DFT results

[HSE06 on r2SCAN geometries] 3C-SiC (F-43m) with Sb on 3.12% of the Si sites (1.5×10²¹ cm⁻³), periodic array of neutral dopants, at the undoped r2SCAN lattice, no spin-orbit coupling (remark: not checked against measurements): Fermi velocity relative to that of the undoped band, corrected for supercell zone folding = 1, spectral weight of the unfolded band at the Fermi surface = 99 %, relative Sb weight in the band's Fermi-surface states = 8.2 %, contribution of the replaced host atom to the band at the Fermi surface before doping = 2.2 %
[r2SCAN] Ga-substituted 3C-SiC (F-43m, 1.56% of the Si sublattice, dopant concentration 7.6×10²⁰ cm⁻³), neutral dopants arranged periodically, fixed undoped r2SCAN cell, without spin-orbit interaction (remark: not checked against measurements): Fermi velocity relative to that of the undoped band, corrected for supercell zone folding = 0.88, spectral weight of the unfolded band at the Fermi surface = 76 %, relative Ga weight in the band's Fermi-surface states = 4.8 %, contribution of the replaced host atom to the band at the Fermi surface before doping = 0.4 %
[TASK on r2SCAN geometries] InGaZnO4 (R3m) with Zr on 6.25% of the Zn sites (7.7×10²⁰ cm⁻³), crystal with Ga and Zn in separate layers, periodic array of neutral dopants, at the undoped r2SCAN lattice, no spin-orbit coupling (remark: not checked against measurements): Fermi velocity relative to that of the undoped band, corrected for supercell zone folding = 1, spectral weight of the unfolded band at the Fermi surface = 98 %, relative Zr weight in the band's Fermi-surface states = 0.5 %, contribution of the replaced host atom to the band at the Fermi surface before doping = 0.5 %
[LAK on r2SCAN geometries] H-doped SnO2 (P42/mnm, 2.08% of O sites substituted, 1.1×10²¹ cm⁻³), neutral dopants arranged periodically, fixed undoped r2SCAN cell, without spin-orbit interaction (remark: not checked against measurements): Fermi velocity relative to that of the undoped band, corrected for supercell zone folding = 0.71, spectral weight of the unfolded band at the Fermi surface = 72 %, relative H weight in the band's Fermi-surface states = 0.7 %, contribution of the replaced host atom to the band at the Fermi surface before doping = 0.9 %
[LAK on r2SCAN geometries] 4H-SiC (space group P6₃mc) in which Ge replaces 2.08% of the C atoms (1.0×10²¹ cm⁻³), neutral dopants periodically arranged on quasi-cubic sites (4 Si neighbors, symmetry 3m), undoped lattice constants from r2SCAN, SOC omitted (remark: not checked against measurements; another form is close in energy, and other methods may prefer it): doped-to-undoped conduction band velocity ratio at the filling level for one electron per dopant, corrected for supercell band folding = 0.98, spectral weight retained by the unfolded CB at the energy that one electron per dopant would fill it to = 94 %, fraction of conduction-band weight on germanium at the level one electron per dopant would fill to = 2.0 %, replaced-atom character of the undoped conduction band at the energy corresponding to a filling of one electron per dopant = 0.9 %
[LAK on r2SCAN geometries] bulk Si (Fd-3m) containing In_Si defects at a site fraction of 1.85% (9.2×10²⁰ cm⁻³), neutral dopants arranged periodically, fixed undoped r2SCAN cell, without spin-orbit interaction (remark: not checked against measurements; its carriers are neither clearly free nor bound): band velocity relative to the undoped band's (corrected for the array's band folding, valence band, at the level that one hole per dopant would reach) = 0.93, Bloch spectral weight retained by the unfolded valence band at the level corresponding to one hole per dopant = 62 %, share of the band on In (valence band, at the level that one hole per dopant would reach) = 15 %, share of the band on the replaced atom before doping (valence band, at the level that one hole per dopant would reach) = 1.9 %
[LAK on r2SCAN geometries] Be-substituted GaN (P63mc, Ga-site dopant fraction 1.39%, dopant density 6.1×10²⁰ cm⁻³), neutral dopants arranged periodically, fixed undoped r2SCAN cell, without spin-orbit interaction (remark: not checked against measurements): Fermi velocity relative to that of the undoped band, corrected for supercell zone folding = 0.98, spectral weight of the unfolded band at the Fermi surface = 80 %, relative Be weight in the band's Fermi-surface states = 0.5 %, contribution of the replaced host atom to the band at the Fermi surface before doping = 0.3 %
[TASK on r2SCAN geometries] Si-site-doped SiGe (F-43m) with 8.7×10²⁰ B atoms per cm³ (3.7% of that sublattice), neutral dopants arranged periodically in an ordered alloy, fixed undoped r2SCAN cell, without spin-orbit interaction (remark: not checked against measurements): Fermi velocity relative to that of the undoped band, corrected for supercell zone folding = 1, spectral weight of the unfolded band at the Fermi surface = 99 %, relative B weight in the band's Fermi-surface states = 2.0 %, contribution of the replaced host atom to the band at the Fermi surface before doping = 1.5 %
[HSE06 on r2SCAN geometries] 4H-SiC (space group P6₃mc) in which N replaces 2.78% of the Si atoms (1.3×10²¹ cm⁻³), periodic supercell, dopant charge state q = 0, k site next to 4 C, undoped r2SCAN cell parameters, site point group Cs, SOC not included (remark: not checked against measurements; another form is close in energy, and other methods may prefer it): doped-to-undoped conduction band velocity ratio at the filling level for one electron per dopant, corrected for supercell band folding = 0.89, spectral weight retained by the unfolded CB at the energy that one electron per dopant would fill it to = 77 %, fraction of conduction-band weight on nitrogen at the level one electron per dopant would fill to = 5.0 %, replaced-atom character of the undoped conduction band at the energy corresponding to a filling of one electron per dopant = 1.9 %
[TASK on r2SCAN geometries] Nb-doped SnO2 (P42/mnm, 4.17% of Sn sites substituted, 1.1×10²¹ cm⁻³), neutral dopants arranged periodically, fixed undoped r2SCAN cell, without spin-orbit interaction (remark: not checked against measurements; dopant states pin the Fermi level, so the carrier count is an estimate): doped-to-undoped conduction band velocity ratio at the filling level for one electron per dopant, corrected for supercell band folding = 0.95, spectral weight retained by the unfolded CB at the energy that one electron per dopant would fill it to = 95 %, fraction of conduction-band weight on niobium at the level one electron per dopant would fill to = 0.5 %, replaced-atom character of the undoped conduction band at the energy corresponding to a filling of one electron per dopant = 2.3 %
[r2SCAN] Si3Ge:Ga (P-4m2, [Ga] = 3.8×10²⁰ cm⁻³, 1.04% of Si sites), ordered alloy, periodic array of neutral dopants, site beside 2 Si and 2 Ge, at the undoped r2SCAN lattice, site symmetry mm2, no spin-orbit coupling (remark: not checked against measurements; another form is close in energy, and other methods may prefer it): Fermi velocity relative to that of the undoped band, corrected for supercell zone folding = 0.98, spectral weight of the unfolded band at the Fermi surface = 91 %, relative Ga weight in the band's Fermi-surface states = 3.7 %, contribution of the replaced host atom to the band at the Fermi surface before doping = 0.7 %
[HSE06 on r2SCAN geometries] rhombohedral InGaZnO4 (R3m) with H substituting for 6.25% of the O (3.1×10²¹ dopants per cm³), crystal with Ga and Zn in separate layers, periodic array of neutral dopants, site beside 1 Ga and 3 Zn, at the undoped r2SCAN lattice, no spin-orbit coupling (remark: not checked against measurements): Fermi velocity relative to that of the undoped band, corrected for supercell zone folding = 0.84, spectral weight of the unfolded band at the Fermi surface = 74 %, relative H weight in the band's Fermi-surface states = 1.2 %, contribution of the replaced host atom to the band at the Fermi surface before doping = 2.5 %